Computed values

[DFT-HSE06] a-HfO2, rhodium replacing hafnium (RhHf), mean across sites (remark: this method failed its lab check; a learned potential made the glass): (3−/2−) defect level above the top of the valence band = 3.98 eV, (3−/2−) defect level below the bottom of the conduction band = 1.67 eV, (3−/1−) defect level above the top of the valence band = 3.61 eV, (3−/1−) defect level below the bottom of the conduction band = 2.04 eV